RPBE predicts that fcc Cu asymmetric Σ75 grain boundary (3 -4 0)/(2 -11 10) (52.2°) with interstitial N (position 64 in the MLIP stability order of 90 sites (most stable = 1), coverage of 1.04 solute atoms per nm²) (remark: not checked against measurements) has a ΔE_seg (reference: solute at its most stable site in bulk Cu, negative = favourable) of -0.21 eV.